cubic AuSb2 (gold diantimonide) [#205], Bi atom occupying a Sb lattice site, 1-in-16 replacement by DFT (r2SCAN) -> density of states within about 0.4 eV of the Fermi level 0.396 states/eV per atom
Cr2CO [P-6m2] by PET-MAD-S 1.6 (machine-learned potential) -> shear modulus (Hill average) 173.2 GPa, Young's modulus (Hill average) 433.1 GPa, elastic constant C11 443.8 GPa, elastic constant C12 167.4 GPa, elastic constant C13 194.8 GPa, elastic constant C33 649.2 GPa